Calculations on the reaction ScCp3* → ScCp2* + (Cp)* on Al/Sc-terminated Al3Sc(111) precovered with 2.5 CH3CH(CH2)CH3 per nm² (2.03 nm² cell) with harmonic transition-state theory on RPBE//rev-vdW-DF2 (remark: the barrier may be too high, as the path starts above the reactants' lowest state; any barrier to entering the layer is left out; only an estimate, as no saddle converged; may be too fast, as any rise to the separated fragments isn't counted) yield a log10 of the reactive sticking probability at 300 °C, assuming no blocking by the layer of -19.6.